tetragonal germanium dioxide by r2SCAN → effective electron mass mn* in the direction of lowest mass 0.23 m0, m*e along the heaviest axis 0.30 m0, conduction-band density of states effective mass 0.27 m0, vertical energy gap from the conduction band edge to the next band up 4.17 eV, smallest vertical gap to the next band up among states near the conduction band edge 4.07 eV, mh* along the lightest direction 1.23 m0
Mg3ZnO4 [Pm-3m] by r2SCAN → effective electron mass mn* in the direction of lowest mass 0.31 m0, m*e along the heaviest axis 0.31 m0, conduction-band density of states effective mass 0.30 m0, vertical energy gap from the conduction band edge to the next band up 3.96 eV, smallest vertical gap to the next band up among states near the conduction band edge 3.91 eV, mh* along the lightest direction 0.92 m0